Computed values

Crystal; Symmetry; Case; Theory; Average DOS within approximately ±0.4 eV of the Fermi level [states/eV per atom]
Y2Pd2Ga3; C2/m, #12; neutral palladium vacancy defect, 28 atoms per supercell; HSE; 0.452